Calculated properties

Crystal; Space group; Method; Result
monoclinic AgAlP2S6; C2; r2SCAN+D4; ΔEf -0.54 eV per atom
monoclinic Cu4Al7GeO16; P2/m; r2SCAN+U; bulk modulus B 201 GPa
chalcopyrite CuBSe2; -; PBEsol; magnetic moment per atom 0.00 μ_B/atom
Ruddlesden-Popper Sr2TiO4; I4/mmm; G₀W₀@r2SCAN (with r2SCAN's spin-orbit coupling added); "calculated direct QP gap (G₀W₀+SOC) 4.29 eV; calculated energy of the minimum direct gap above Eg in G₀W₀ with SO coupling 0.28 eV"